Simulation summary

Q: What does PET-MAD (a learned potential) give for a Σ = 5 (100) twist boundary in copper with sulfur replacing the most compressed host atom?
A: The segregation energy per defect is 0.0563 eV, the EGB is 0.849 J/m² and the excess volume is 0.724 angstrom.

Task: estimate the r2SCAN meta-GGA result for a Σ19(116) grain boundary in copper with carbon interstitials at sites 1 and 3 and a third carbon atom replacing the host atom at the spacious site.
Answer: segregation energy per defect -1.03 eV, EGB -0.45 J/m², excess volume 0.752 angstrom and specific GB resistivity γ 0.6326 fΩ m²

Task: estimate the PET-MAD (a learned potential) result for a Σ13(320) Mo grain boundary with C substituted at the loose site and S at the tight site.
Answer: segregation energy per defect -1.66 eV, EGB 0.203 J/m² and excess volume 0.770 angstrom

Task: estimate the r2SCAN meta-GGA result for a Σ11(332) grain boundary in Cu with O in hole 1.
Answer: segregation energy per defect -1.01 eV, EGB 0.251 J/m², excess volume 0.326 angstrom and specific GB resistivity γ 0.4898 fΩ m²

Task: estimate the PET-MAD (a learned potential) result for a (10-15) GB in Ru (configuration 2) with interstitial C at site 2 and the Ru atom at the expanded site removed.
Answer: segregation energy per defect -0.723 eV, EGB 2.07 J/m² and excess volume 0.713 angstrom

Task: estimate the r2SCAN (on a learned potential's structure, grain ang: 14, mesh ang: 32, relaxed ang: 10) result for Mo Σ3(112) GB + C_i (interstitial site 2) + V_Mo (tight site) in a 2× cell.
Answer: segregation energy per defect -1.21 eV

Q: What does PET-OMATPES (a learned potential) give for a Σ7(123) grain boundary in Co with S in hole 1?
A: The segregation energy per defect is -1.58 eV, the EGB is 0.316 J/m² and the excess volume is 0.620 angstrom.

Q: What does PET-MAD (a learned potential) give for a Σ27(115) grain boundary in Cu with its roomy atom taken out and its tight atom taken out, in a 3-fold cell?
A: The segregation energy per defect is -0.187 eV, the EGB is 1.42 J/m² and the excess volume is 0.519 angstrom.

Task: estimate the PET-MAD (a learned potential) result for a Σ9(221) grain boundary in Cu with C in hole 1 and O in hole 3 and C for its roomy atom.
Answer: segregation energy per defect -1.17 eV, EGB -2.06 J/m² and excess volume 1.11 angstrom

Q: What does PET-MAD (a learned potential) give for a (11-21) GB in Ru missing one atom each at its spacious site and its tight site?
A: The segregation energy per defect is -2.26 eV, the EGB is 0.668 J/m² and the excess volume is 0.0374 angstrom.

Task: estimate the PET-MAD (a learned potential) result for a (20-23) grain boundary in Ru with Cl in hole 2.
Answer: segregation energy per defect -0.658 eV, EGB 1.18 J/m² and excess volume 0.722 angstrom

Q: What does PET-MAD (a learned potential) give for a (10-13) GB in Ru (2× supercell) with interstitial C at site 1 and S substituting for Ru at the expanded site?
A: The segregation energy per defect is -0.618 eV and the excess volume is 0.543 angstrom.